monoclinic Ba1 Co1 Mn1 O1 S2 in #11 by DFT-r2SCAN → enthalpy of formation -1.64 eV atom⁻¹
tetragonal Al1 Au1 Te2 in #122 by r2SCAN+rVV10 → enthalpy of formation -0.30 eV atom⁻¹
monoclinic Cs2 Si1 Te3 in #12 by r2SCAN+rVV10 → shear modulus 5 GPa, modulus of elasticity 13 GPa
rhombohedral Ba2 Ca3 Fe2 H13 in #160 by DFT-r2SCAN → average volume per atom 12.8 Å^3/atom
trigonal C8 F1 Tl1 in #143, spin-paired calculation by r2SCAN+rVV10 → enthalpy of formation -0.35 eV atom⁻¹
SmRu5 in P6/mmm by DFT-PBE (remark: 4f moments left out) → net spin moment 0.00 μB/atom
MgCrO2 in Pmna by r2SCAN+U → calculated electronic band gap 2.33 eV
hexagonal Ge1 Lu1 Pt1 in #187 by DFT-r2SCAN → net spin moment 0.00 μB/atom